DFT results

Crystal & Symmetry & Functional & Result \\
\hline
ordered InSb$_{0.5}$P$_{0.5}$ (1 1 0) surface & I$\bar{4}$2d, no. 122 & DFT-r2SCAN & VBM depth below vacuum 5.07 eV \\
Hg2Ni2OF6 & Fd-3m & DFT-HSE06 & theoretical VBM–CBM gap 2.04 eV \\
ZnGaPS & R3m, no. 160 & r²SCAN+rVV10 & formation energy from the elements -0.72 eV per atom \\
ordered PdSe$_{0.5}$S$_{0.5}$ & P$\bar{4}$, no. 81 & r²SCAN+rVV10 & formation energy from the elements -0.41 eV per atom \\
Hf$_{2}$AlSi$_{2}$ & Immm, no. 71 & DFT-r2SCAN & shear elastic modulus 88 GPa; Young's modulus of elasticity 220 GPa \\
Sc$_{2}$RuIn & Fm$\bar{3}$m, no. 225 & DFT-r2SCAN & magnetic moment per atom 0.00 μB per atom \\
Pb$_{3}$TiO$_{5}$ & Pmm2, no. 25 & an optimally tuned hybrid (PBE-based, with a spin-orbit correction) & theoretical direct–fundamental bandgap difference (optimally tuned hybrid functional) 0.57 eV \\
K$_{2}$PbO$_{3}$ (potassium metaplumbate) & Cmc2$_{1}$, no. 36 & r²SCANh & formation energy from the elements -1.34 eV per atom \\
Bi24V2O41 & P222 & DFT-r2SCAN & average volume per atom 16.2 Å³ per atom \\
ErZn$_{2}$ & Imma, no. 74 & r²SCAN, from the optical spectrum & free-carrier plasma energy 4.39 eV \\
tetragonal Al₈Cu₄Tb & I4/mmm, No. 139 & DFT-r2SCAN & r2SCAN resistivity of a square wire of width 8 nm at room temperature, including any spin-orbit correction 32.5 uOhm cm; r2SCAN Drude scattering time τ of electrons at room temperature, including any SOC correction 17.5 fs; ρ$_{ph}$(77 K) from Ziman's formula (r2SCAN, with any SOC correction) 1.68 uOhm cm; plasma frequency (r2SCAN, with any SOC correction) 4.55 eV; temperature coefficient of the phonon-limited resistivity at room temperature (r2SCAN, with any spin-orbit correction) 0.386 % per K; resistivity anisotropy ρ$_{max}$/ρ$_{min}$ (r2SCAN, with any spin-orbit correction) 1.10 \\
Au$_{2}$V$_{2}$O$_{7}$ & C2/c, no. 15 & r²SCAN+U with the gap of HSE06, with independent particles & imaginary part of the film's refractive index at 365 nm 0.39; thin-film refractive index (n) at λ = 365 nm 2.03 \\